Computed values

| compound | symmetry | system | method | result |
|---|---|---|---|---|
| enargite-type Cu<sub>3</sub>SbS<sub>4</sub> | - | fluorine incorporated on the sulfur sublattice (F<sub>S</sub>) (site 3 of 3), 1/16 substitution | PBEsol | D(E) averaged from about 0.4 eV below to about 0.4 eV above E<sub>F</sub> 0.363 states/eV per atom |
| orthorhombic ordered Rb<sub>0.8</sub>K<sub>0.2</sub>F | Immm, orthorhombic | neutral fluorine-site vacancy (V<sub>F</sub>) (site 2 of 3), relative to the pure elements, supercell of 30 atoms | SevenNet-0 (machine-learned potential) | E<sub>form</sub> 3.70 eV |